First-principles data

DFT (r2SCAN) predicts that Ca2InVO6 (P21/c) has a nearest neighbours (V–O) of 1.88 Å, a nearest neighbours (In–O) of 2.14 Å and a nearest neighbours (Ca–O) of 2.32 Å.
DFT (r2SCAN) predicts that NbMnRu$_2$ (Fm$\bar{3}$m) has a nearest neighbours (Mn–Ru) of 2.68 Å and a nearest neighbours (Nb–Ru) of 2.68 Å.
r2SCAN+rVV10 predicts that Ag$_2$Te$_3$ (Fdd2) has a nearest neighbours (Ag–Te) of 2.81 Å.
DFT (r2SCAN) predicts that BaZn(TeO$_3$)Cl$_2$ (Pnma) has a nearest neighbours (Te–O) of 1.83 Å, a nearest neighbours (Zn–O) of 1.91 Å, a nearest neighbours (Zn–Cl) of 2.23 Å, a nearest neighbours (Ba–O) of 2.60 Å and a nearest neighbours (Ba–Cl) of 3.19 Å.
DFT (r2SCAN) gives SrEuCd$_2$Pb$_2$ (P3m1) a nearest neighbours (Cd–Pb) of 3.00 Å, a nearest neighbours (Eu–Cd) of 3.32 Å and a nearest neighbours (Sr–Cd) of 3.36 Å.
r2SCAN+U predicts that BaCr$_2$(SeO$_3$)$_4$ (P$\bar{1}$) has a nearest neighbours (Se–O) of 1.69 Å, a nearest neighbours (Cr–O) of 1.97 Å and a nearest neighbours (Ba–O) of 2.69 Å.
DFT (r2SCAN) gives Li3Cd2PtO6 (C2/m) a nearest neighbours (Li–O) of 2.00 Å, a nearest neighbours (Pt–O) of 2.00 Å and a nearest neighbours (Cd–O) of 2.30 Å.
DFT (r2SCAN) gives Sr2Ag3Ge (Pmm2) a nearest neighbours (Ag–Ge) of 2.62 Å, a nearest neighbours (Ag–Ag) of 2.78 Å, a nearest neighbours (Sr–Ag) of 3.26 Å and a nearest neighbours (Sr–Ge) of 3.31 Å.
DFT (r2SCAN) gives ZrCuAl (Imma) a nearest neighbours (Cu–Al) of 2.57 Å and a nearest neighbours (Zr–Cu) of 2.99 Å.
DFT (r2SCAN) gives HfNbRh6 (P-6m2) a nearest neighbours (Rh–Rh) of 2.70 Å, a nearest neighbours (Nb–Rh) of 2.74 Å and a nearest neighbours (Hf–Rh) of 2.76 Å.
DFT (r2SCAN) predicts that Y$_4$COS$_2$ (P2/m) has a nearest neighbours (Y–C) of 2.46 Å, a nearest neighbours (Y–O) of 2.51 Å and a nearest neighbours (Y–S) of 2.75 Å.
DFT (r2SCAN) gives cubic rubidium perchlorate (F$\bar{4}$3m) a nearest neighbours (Cl–O) of 1.45 Å and a nearest neighbours (Rb–O) of 3.20 Å.
DFT (r2SCAN) predicts that Pd$_3$Cu$_3$Zn$_2$ (Pmmm) has a nearest neighbours (Cu–Cu) of 2.56 Å, a nearest neighbours (Pd–Zn) of 2.59 Å and a nearest neighbours (Pd–Cu) of 2.60 Å.
r2SCAN+rVV10 predicts that KZnAuSe$_2$ (Cmme) has a nearest neighbours (Au–Se) of 2.44 Å, a nearest neighbours (Zn–Se) of 2.49 Å and a nearest neighbours (K–Se) of 3.51 Å.
DFT (r2SCAN) gives Rb$_2$Hg(SeO$_3$)$_2$ (R$\bar{3}$m) a nearest neighbours (Se–O) of 1.70 Å, a nearest neighbours (Hg–O) of 2.41 Å and a nearest neighbours (Rb–O) of 2.96 Å.
DFT (r2SCAN) predicts that VW2Mo (P4/mmm) has a nearest neighbours (V–W) of 2.70 Å and a nearest neighbours (W–Mo) of 2.70 Å.
DFT (r2SCAN) predicts that BaAsO$_2$Cl (Cmcm) has a nearest neighbours (As–O) of 1.93 Å, a nearest neighbours (Ba–O) of 2.74 Å and a nearest neighbours (Ba–Cl) of 3.10 Å.
DFT (r2SCAN) gives YbSc$_3$(BO$_3$)$_4$ (P$\bar{1}$) a nearest neighbours (B–O) of 1.37 Å, a nearest neighbours (Sc–O) of 2.08 Å and a nearest neighbours (Yb–O) of 2.23 Å.
r2SCAN+rVV10 predicts that Fr$_2$OsBr$_6$ (Fm$\bar{3}$m) has a nearest neighbours (Os–Br) of 2.50 Å and a nearest neighbours (Fr–Br) of 3.79 Å.
DFT (r2SCAN) predicts that Ba2UO3N (Immm) has a nearest neighbours (U–N) of 2.16 Å, a nearest neighbours (U–O) of 2.19 Å and a nearest neighbours (Ba–O) of 2.60 Å.
DFT (r2SCAN) gives Ta$_3$S$_4$ (C2/m) a nearest neighbours (Ta–S) of 2.45 Å.
r2SCAN+rVV10 predicts that Y$_3$SnTe$_2$ (C2/c) has a nearest neighbours (Y–Sn) of 3.02 Å and a nearest neighbours (Y–Te) of 3.09 Å.
DFT (r2SCAN) gives LaY$_2$Si$_4$ (Immm) a nearest neighbours (Si–Si) of 2.39 Å, a nearest neighbours (Y–Si) of 2.95 Å and a nearest neighbours (La–Si) of 3.17 Å.
r2SCAN+U+rVV10 gives K$_2$Tl$_2$CrCl$_6$ (C2/m) a nearest neighbours (Cr–Cl) of 2.42 Å, a nearest neighbours (Tl–Cl) of 2.99 Å and a nearest neighbours (K–Cl) of 3.06 Å.
DFT (r2SCAN) gives NiPd (Pmma) a nearest neighbours (Ni–Pd) of 2.56 Å.
DFT (r2SCAN) gives LiBiIn4S8 (R3m) a nearest neighbours (Li–S) of 2.47 Å, a nearest neighbours (In–S) of 2.50 Å and a nearest neighbours (Bi–S) of 2.71 Å.
DFT (r2SCAN) predicts that TiPdSb (P-62m) has a nearest neighbours (Pd–Sb) of 2.60 Å and a nearest neighbours (Ti–Sb) of 2.87 Å.
DFT (r2SCAN) predicts that Ag$_5$Au$_4$Al$_2$ (P2/m) has a nearest neighbours (Au–Al) of 2.57 Å, a nearest neighbours (Ag–Al) of 2.75 Å and a nearest neighbours (Ag–Ag) of 2.80 Å.
DFT (r2SCAN) gives SrMnAuP (P4/nmm) a nearest neighbours (Mn–P) of 2.43 Å, a nearest neighbours (Au–Au) of 2.80 Å and a nearest neighbours (Sr–P) of 3.21 Å.
r2SCAN+rVV10 predicts that Na$_2$PbBr$_4$ (Cmmm) has a nearest neighbours (Na–Br) of 2.98 Å and a nearest neighbours (Pb–Br) of 3.01 Å.
r2SCAN+U predicts that Mn$_2$PaNbO$_8$ (P1) has a nearest neighbours (Mn–O) of 1.83 Å, a nearest neighbours (Nb–O) of 1.93 Å and a nearest neighbours (Pa–O) of 2.21 Å.
DFT (r2SCAN) predicts that HfZr5In6 (Immm) has a nearest neighbours (Hf–Zr) of 3.12 Å, a nearest neighbours (Zr–In) of 3.12 Å and a nearest neighbours (Hf–In) of 3.13 Å.